{"formula": "Pb₂Ag₂SeTeF₂", "sg": "P4mm", "xc": "hybrid DFT (HSE06)", "calculated bandgap [eV]": 1.69}